First-principles data

r2SCAN meta-GGA run on RhPdGa2 (P4/mmm) finished: principal EFG component V_zz at the Ga site = -2.36 ×10²¹ V/m², asymmetry parameter η of the Ga EFG tensor = 0.00, modulus of the gallium nuclear quadrupole coupling e²Qq/h = 9.78 MHz, Ga NQR frequency ν_NQR (highest line) = 4.89 MHz
r2SCAN meta-GGA run on monoclinic GaLi4O6Sb (C2) finished: principal EFG component V_zz at the Ga site = 1.21 ×10²¹ V/m², asymmetry parameter η of the Ga EFG tensor = 0.02, modulus of the gallium nuclear quadrupole coupling e²Qq/h = 5.02 MHz, Ga NQR frequency ν_NQR (highest line) = 2.51 MHz, principal EFG component V_zz at the Sb site = 2.28 ×10²¹ V/m², asymmetry parameter η of the Sb EFG tensor = 0.96
r2SCAN meta-GGA run on orthorhombic FO7Sb3 (Cmmm) finished: principal EFG component V_zz at the F site = 17.4 ×10²¹ V/m², asymmetry parameter η of the F EFG tensor = 0.01
r2SCAN meta-GGA run on orthorhombic Ag2Au7Ga2 intermetallic (Immm) finished: principal EFG component V_zz at the Ag site = -2.40 ×10²¹ V/m², asymmetry parameter η of the Ag EFG tensor = 0.11, principal EFG component V_zz at the Ga site = -1.89 ×10²¹ V/m², asymmetry parameter η of the Ga EFG tensor = 0.68, modulus of the gallium nuclear quadrupole coupling e²Qq/h = 7.81 MHz, Ga NQR frequency ν_NQR (highest line) = 4.19 MHz
r2SCAN meta-GGA run on monoclinic ordered VW2.5Mo2.5 (C2/m) finished: principal EFG component V_zz at the V site = -0.33 ×10²¹ V/m², asymmetry parameter η of the V EFG tensor = 0.44, modulus of the vanadium nuclear quadrupole coupling e²Qq/h = 0.417 MHz, V NQR frequency ν_NQR (highest line) = 0.088 MHz
r2SCAN+rVV10 run on triclinic C24H28B2N16O2Sr (P-1) finished: principal EFG component V_zz at the Sr site = 6.27 ×10²¹ V/m², asymmetry parameter η of the Sr EFG tensor = 0.87, modulus of the strontium nuclear quadrupole coupling e²Qq/h = 46.2 MHz, Sr NQR frequency ν_NQR (highest line) = 7.21 MHz, principal EFG component V_zz at the B site = -0.059 ×10²¹ V/m², asymmetry parameter η of the B EFG tensor = 0.58
r2SCAN+U run on trigonal thallium plutonium bromide TlPu2Br6 (P-31m) finished: principal EFG component V_zz at the Tl site = -1.28 ×10²¹ V/m², asymmetry parameter η of the Tl EFG tensor = 0.14, principal EFG component V_zz at the Br site = -8.47 ×10²¹ V/m², asymmetry parameter η of the Br EFG tensor = 0.32, modulus of the bromine nuclear quadrupole coupling e²Qq/h = 63.2 MHz, Br NQR frequency ν_NQR (highest line) = 32.1 MHz
r2SCAN meta-GGA run on orthorhombic Y12Ni5Sn intermetallic (Immm) finished: principal EFG component V_zz at the Sn site = 4.62 ×10²¹ V/m², asymmetry parameter η of the Sn EFG tensor = 0.41
r2SCAN meta-GGA run on trigonal Mg3ZrCo8 intermetallic (P3m1) finished: principal EFG component V_zz at the Zr site = -1.80 ×10²¹ V/m², asymmetry parameter η of the Zr EFG tensor = 0.00, modulus of the zirconium nuclear quadrupole coupling e²Qq/h = 7.68 MHz, Zr NQR frequency ν_NQR (highest line) = 2.30 MHz
r2SCAN meta-GGA run on Sc12Fe6Sb (Im-3) finished: principal EFG component V_zz at the Sb site = 0.00 ×10²¹ V/m²
r2SCAN meta-GGA run on tetragonal lanthanum zinc tin hydride LaZnSnH (P4/nmm) finished: principal EFG component V_zz at the La site = 4.88 ×10²¹ V/m², asymmetry parameter η of the La EFG tensor = 0.00, modulus of the lanthanum nuclear quadrupole coupling e²Qq/h = 24.3 MHz, La NQR frequency ν_NQR (highest line) = 5.21 MHz, principal EFG component V_zz at the Zn site = -2.73 ×10²¹ V/m², asymmetry parameter η of the Zn EFG tensor = 0.00
r2SCAN+U run on triclinic calcium scandium molybdenum oxide CaSc2MoO6 (P1) finished: principal EFG component V_zz at the Ca site = 2.98 ×10²¹ V/m², asymmetry parameter η of the Ca EFG tensor = 0.24, modulus of the calcium nuclear quadrupole coupling e²Qq/h = 2.94 MHz, Ca NQR frequency ν_NQR (highest line) = 0.627 MHz, principal EFG component V_zz at the Mo site = -11.0 ×10²¹ V/m², asymmetry parameter η of the Mo EFG tensor = 0.38
r2SCAN+rVV10 run on triclinic C16H16Ag2F6N2O6S4 (P-1) finished: principal EFG component V_zz at the Ag site = -14.4 ×10²¹ V/m², asymmetry parameter η of the Ag EFG tensor = 0.17, principal EFG component V_zz at the N site = -6.54 ×10²¹ V/m², asymmetry parameter η of the N EFG tensor = 0.07, modulus of the nitrogen nuclear quadrupole coupling e²Qq/h = 3.23 MHz, N NQR frequency ν_NQR (highest line) = 2.48 MHz
r2SCAN meta-GGA run on tetragonal scandium ruthenium zinc silicide Sc2Ru5ZnSi2 (P4/mbm) finished: principal EFG component V_zz at the Sc site = -2.25 ×10²¹ V/m², asymmetry parameter η of the Sc EFG tensor = 0.52, modulus of the scandium nuclear quadrupole coupling e²Qq/h = 12.0 MHz, Sc NQR frequency ν_NQR (highest line) = 2.50 MHz, principal EFG component V_zz at the Zn site = 1.11 ×10²¹ V/m², asymmetry parameter η of the Zn EFG tensor = 0.00
r2SCAN meta-GGA run on orthorhombic FLiO6SrTa2 (Imma) finished: principal EFG component V_zz at the Li site = -0.166 ×10²¹ V/m², asymmetry parameter η of the Li EFG tensor = 0.01, modulus of the lithium nuclear quadrupole coupling e²Qq/h = 0.160 MHz, Li NQR frequency ν_NQR (highest line) = 0.080 MHz, principal EFG component V_zz at the Sr site = -3.15 ×10²¹ V/m², asymmetry parameter η of the Sr EFG tensor = 0.94
r2SCAN meta-GGA run on LiNpCu2P2 (P-3m1) finished: principal EFG component V_zz at the Li site = 0.00 ×10²¹ V/m², principal EFG component V_zz at the Cu site = 3.01 ×10²¹ V/m², asymmetry parameter η of the Cu EFG tensor = 0.00, modulus of the copper nuclear quadrupole coupling e²Qq/h = 16.0 MHz, Cu NQR frequency ν_NQR (highest line) = 8.01 MHz, principal EFG component V_zz at the P site = 0.18 ×10²¹ V/m²